DFT results

## ZrVSi [P4/nmm], shear strain of +1.5% between the [001] and [100] directions
DFT-PBE results
average DOS within approximately ±0.2 eV of the Fermi level: 0.499 states/eV per atom
energy difference ΔE with respect to the unstrained lattice: 1.197 meV/atom
shear stress σs: 1.551 GPa

## Ti2Zr2MoC5 [R3m]
WC results
average DOS within approximately ±0.2 eV of the Fermi level: 0.259 states/eV per atom

## ordered MnS0.5Te0.5 [R-3m]
SCAN results
remark: doubtful
average DOS within approximately ±0.2 eV of the Fermi level: 0.087 states/eV per atom

## In2BSb3 [P-3m1]
DFT (r2SCAN) results
average DOS within approximately ±0.2 eV of the Fermi level: 0.420 states/eV per atom